Calculated properties

PtSSe, sheet by PET-OMat-S (machine-learned potential) → E_f -0.38 eV/atom
InTe in P-6m2 by DFT (LDA) (remark: doubtful: it includes the strain energy of another functional's geometry) → E_f -0.27 eV/atom; vs experiment: InTe (I4/mcm): formation enthalpy -0.373 eV/atom (298 K)
PbSiGe in Cm by DFT-PBE → E_f 0.25 eV/atom
VTaC₂ in I4₁/amd by PET-OMat-S (machine-learned potential) → E_f -0.52 eV/atom